First-principles data

r²SCAN+rVV10 run on NF3 on Si(100)-(2×1) with each dimer atom capped by a single Cl, non-dissociative adsorption, θ = 0.85 nm⁻² (remark: at best metastable, as a reacted form is lower in r2SCAN+rVV10) finished: closest nonbonded contact between adsorbate N and surface Cl = 3.40 Å, largest F-N bond length change, adsorbed minus free molecule = 0.002 Å
r²SCAN+rVV10 run on NF3 on Si0.5Ge0.5(100)-(2×1):Cl, one Cl on every dimer atom, non-dissociative adsorption, θ = 0.82 nm⁻² (remark: one random arrangement of the alloy; at best metastable, as a reacted form is lower in r2SCAN+rVV10) finished: closest nonbonded contact between adsorbate N and surface Cl = 3.38 Å, largest F-N bond length change, adsorbed minus free molecule = 0.002 Å